First-principles data

GGA-PBE gives cubic cesium calcium vanadium chloride Cs2CaVCl6 (Fm-3m) a crystallographic density Dx of 3.25 g/cm3, a formation energy ΔEcp relative to the most competing phases of 45 meV atom⁻¹ and a cohesive energy per atom of 3.66 eV per atom. r2SCAN meta-GGA gives orthorhombic B1 F4 In1 (Pnma) a crystallographic density Dx of 3.62 g/cm3, a formation energy ΔEcp relative to the most competing phases of -104 meV atom⁻¹ and a cohesive energy per atom of 4.74 eV per atom.